Computed values

Ta2VFe2Co (space group C2/m) by r²SCAN+rVV10 (remark: doubtful: it includes the strain energy of another functional's geometry) → energy of mixing ΔE_mix (reference states: Ta2VFe3 and Ta2VCo3, both in space group R-3m) 22.34 meV atom⁻¹